DFT results

Calculations on the (100) surface of CuBe2GaTe4 (space group I-4) with r2SCAN yield a surface energy per unit area of 0.72 J/m^2.

Calculations on the Mn5Si3-type Zr₅Si₃ (0001) surface (space group P6₃/mcm, no. 193) with PBEsol yield a surface energy per unit area of 2.01 J/m^2.

Calculations on a (001) slab of monoclinic HgMoO₄ (mercuric molybdate) (space group C2/c, no. 15) with r2SCAN yield a surface energy per unit area of 0.45 J/m^2.

With r2SCAN, we obtain for the tetragonal Li₂Ag₆Al (101) surface (space group P4₂/mnm, no. 136) a surface energy per unit area of 0.98 J/m^2.

Calculations on the (331) surface of Ga4SbAs3 (space group P-43m) with r²SCAN+rVV10 yield a surface energy per unit area of 0.92 J/m^2.

With r2SCAN, we obtain for the rhombohedral Li₂CuIn₂ (011̄2) surface (space group R3̄m, no. 166) a surface energy per unit area of 0.67 J/m^2.

Calculations on the tetragonal Ca₂Pt₇AlAs₃ (107) surface (space group I4̄m2, no. 119) with r2SCAN yield a surface energy per unit area of 1.10 J/m^2.

With r2SCAN, we obtain for the orthorhombic NbGaSi (111) surface (space group Fdd2, no. 43) a surface energy per unit area of 1.77 J/m^2.

With r2SCAN, we obtain for the orthorhombic ruthenium diboride (110) surface a surface energy per unit area of 2.18 J/m^2.

With PBEsol, we obtain for the (111) surface of TaNi6Ga (space group P4/mmm) (no spin) a surface energy per unit area of 2.67 J/m^2.

With r2SCAN, we obtain for the orthorhombic Ni₅IrGa₂ (201) surface (space group Pbam, no. 55) a surface energy per unit area of 1.75 J/m^2.

Calculations on the (01-12) surface of Au31InS16 (space group R-3m) with r2SCAN yield a surface energy per unit area of 0.38 J/m^2.

With r2SCAN, we obtain for the (001) surface of BaAu3In3 (space group Pmmn) a surface energy per unit area of 0.77 J/m^2.

Calculations on the (101) surface of Pb16PdZr12Ti3O48 (space group P1) with r2SCAN (remark: perhaps lowered by a distortion) yield a surface energy per unit area of 1.00 J/m^2.

With r²SCAN+rVV10, we obtain for the rhombohedral Cu₂Cd₃P₁₀ (101̄1) surface (space group R3m, no. 160) (remark: may be polar) a surface energy per unit area of 0.87 J/m^2.

Calculations on the monoclinic Cu₂Ge₃O₈ (100) surface (space group C2/m, no. 12) with r²SCAN+U yield a surface energy per unit area of 0.66 J/m^2.

Calculations on the thortveitite-type indium digermanate (110) surface with r2SCAN yield a surface energy per unit area of 0.97 J/m^2.

With r²SCAN+rVV10, we obtain for the (001) surface of ZrTaN (space group P4/nmm) a surface energy per unit area of 2.04 J/m^2.

With r2SCAN, we obtain for the hexagonal Sr₂Pt₃In₄ (213̄0) surface (space group P6̄2m, no. 189) a surface energy per unit area of 0.92 J/m^2.

Calculations on the tetragonal CoIr₈ (101) surface (space group I4/mmm, no. 139) with r2SCAN yield a surface energy per unit area of 2.98 J/m^2.

Calculations on the monoclinic PbCd₁₁(CN₂)₁₂ (101) surface (space group C2/m, no. 12) with r2SCAN yield a surface energy per unit area of 0.36 J/m^2.

Calculations on the tetragonal Ta₂Cu (310) surface (space group I4/mcm, no. 140) with r2SCAN yield a surface energy per unit area of 2.76 J/m^2.

Calculations on the monoclinic BaCuTe₂ (110) surface (space group P2₁/c, no. 14) with r2SCAN yield a surface energy per unit area of 0.28 J/m^2.

With r2SCAN, we obtain for the monoclinic Sm₂W₃Si₄ (011) surface (space group P2₁/c, no. 14) a surface energy per unit area of 1.74 J/m^2.